neutral He atom interacting with a neutral Ag atom in vacuum, lowest-lying state found, measured from the free-atom dissociation limit; scalar-relativistic LDA (remark: not checked against measurements); interatomic potential at 0.3 Å: 827.5 eV; interatomic potential at 0.35 Å: 571.6 eV; interatomic potential at 0.4 Å: 401.5 eV; interatomic potential at 0.45 Å: 287.2 eV; interatomic potential at 0.5 Å: 209.4 eV; interatomic potential at 0.6 Å: 117.4 eV
neutral In atom interacting with a neutral La atom in vacuum, lowest-lying state found, measured from the free-atom dissociation limit; scalar-relativistic PBE0 (remark: not checked against measurements); interatomic potential at 0.8 Å: 742.9 eV; interatomic potential at 0.9 Å: 467.6 eV; interatomic potential at 1 Å: 296.4 eV; interatomic potential at 1.1 Å: 192.1 eV; interatomic potential at 1.2 Å: 128.4 eV; interatomic potential at 1.3 Å: 88.02 eV
neutral Y atom interacting with a neutral Pb atom in vacuum, lowest-lying state found, measured from the free-atom dissociation limit; scalar-relativistic CCSD(T) (remark: not checked against measurements; lacks spin-orbit coupling, which matters here); interatomic potential at 1.8 Å: 12.65 eV; interatomic potential at 2 Å: 5.062 eV; interatomic potential at 2.2 Å: 1.420 eV; interatomic potential at 2.4 Å: -0.308 eV; interatomic potential at 2.6 Å: -1.294 eV
an isolated pair of neutral Li and Ta atoms, lowest electronic state found, relative to the separate atoms; scalar-relativistic Hartree-Fock (remark: not checked against measurements; lacks spin-orbit coupling, which matters here); interatomic potential at 0.7 Å: 125.3 eV; interatomic potential at 0.8 Å: 78.99 eV; interatomic potential at 0.9 Å: 50.71 eV; interatomic potential at 1 Å: 32.94 eV; interatomic potential at 1.1 Å: 21.80 eV; interatomic potential at 1.2 Å: 14.89 eV
neutral As atom interacting with a neutral Sr atom in vacuum, lowest-lying state found, measured from the free-atom dissociation limit; scalar-relativistic r2SCAN (remark: not checked against measurements); interatomic potential at 1.3 Å: 47.73 eV; interatomic potential at 1.4 Å: 32.00 eV; interatomic potential at 1.5 Å: 21.52 eV; interatomic potential at 1.6 Å: 14.50 eV; interatomic potential at 1.8 Å: 6.081 eV; interatomic potential at 2 Å: 1.869 eV
neutral C atom interacting with a neutral Ar atom in vacuum, lowest-lying state found, measured from the free-atom dissociation limit; scalar-relativistic ωB97M-V (remark: not checked against measurements); interatomic potential at 2.4 Å: 0.046 eV
neutral Cs atom interacting with a neutral Pt atom in vacuum, lowest-lying state found, measured from the free-atom dissociation limit; scalar-relativistic PBE0 (remark: not checked against measurements); interatomic potential at 0.9 Å: 548.6 eV; interatomic potential at 1 Å: 344.3 eV; interatomic potential at 1.1 Å: 216.7 eV
neutral K atom interacting with a neutral Mn atom in vacuum, lowest-lying state found, measured from the free-atom dissociation limit; scalar-relativistic CCSD(T) (remark: not checked against measurements; less sure, as one determinant describes the pair poorly); interatomic potential at 2 Å: 3.840 eV; interatomic potential at 2.2 Å: 2.451 eV
neutral Mo atom interacting with a neutral Pt atom in vacuum, lowest-lying state found, measured from the free-atom dissociation limit; scalar-relativistic CCSD(T) (remark: not checked against measurements); interatomic potential at 0.9 Å: 405.3 eV; interatomic potential at 1 Å: 244.3 eV
neutral Be atom interacting with a neutral Ag atom in vacuum, lowest-lying state found, measured from the free-atom dissociation limit; scalar-relativistic PBE0 (remark: not checked against measurements); interatomic potential at 1.5 Å: 2.642 eV; interatomic potential at 1.6 Å: 1.204 eV; interatomic potential at 1.8 Å: -0.392 eV; interatomic potential at 2 Å: -1.027 eV
neutral Cr atom interacting with a neutral Sn atom in vacuum, lowest-lying state found, measured from the free-atom dissociation limit; scalar-relativistic MP2 (remark: not checked against measurements); interatomic potential at 0.7 Å: 604.9 eV; interatomic potential at 0.8 Å: 369.5 eV; interatomic potential at 0.9 Å: 238.7 eV; interatomic potential at 1 Å: 158.8 eV; interatomic potential at 1.1 Å: 105.6 eV; interatomic potential at 1.2 Å: 71.27 eV
neutral Rb atom interacting with a neutral Zr atom in vacuum, lowest-lying state found, measured from the free-atom dissociation limit; scalar-relativistic LDA (remark: not checked against measurements); interatomic potential at 2.2 Å: 0.930 eV; interatomic potential at 2.4 Å: -0.038 eV; interatomic potential at 2.6 Å: -0.517 eV; interatomic potential at 2.8 Å: -0.810 eV; interatomic potential at 3 Å: -0.986 eV
neutral Ga atom interacting with a neutral Ba atom in vacuum, lowest-lying state found, measured from the free-atom dissociation limit; scalar-relativistic LDA (remark: not checked against measurements); interatomic potential at 2.2 Å: 1.093 eV; interatomic potential at 2.4 Å: -0.212 eV; interatomic potential at 2.6 Å: -0.925 eV
neutral Rh atom interacting with a neutral La atom in vacuum, lowest-lying state found, measured from the free-atom dissociation limit; scalar-relativistic ωB97M-V (remark: not checked against measurements); interatomic potential at 0.8 Å: 671.5 eV; interatomic potential at 0.9 Å: 417.4 eV; interatomic potential at 1 Å: 254.6 eV; interatomic potential at 1.1 Å: 153.5 eV; interatomic potential at 1.2 Å: 91.65 eV; interatomic potential at 1.3 Å: 53.74 eV
neutral Rb atom interacting with a neutral Tc atom in vacuum, lowest-lying state found, measured from the free-atom dissociation limit; scalar-relativistic LDA (remark: not checked against measurements); interatomic potential at 0.3 Å: 9748.1 eV; interatomic potential at 0.4 Å: 4619.0 eV; interatomic potential at 0.45 Å: 3306.9 eV; interatomic potential at 0.5 Å: 2356.4 eV; interatomic potential at 0.6 Å: 1291.7 eV; interatomic potential at 0.7 Å: 771.5 eV
neutral K atom interacting with a neutral Se atom in vacuum, lowest-lying state found, measured from the free-atom dissociation limit; scalar-relativistic Hartree-Fock (remark: not checked against measurements); interatomic potential at 0.2 Å: 11818.1 eV; interatomic potential at 0.25 Å: 7216.1 eV; interatomic potential at 0.3 Å: 4689.1 eV; interatomic potential at 0.35 Å: 3225.9 eV; interatomic potential at 0.4 Å: 2326.0 eV; interatomic potential at 0.45 Å: 1696.2 eV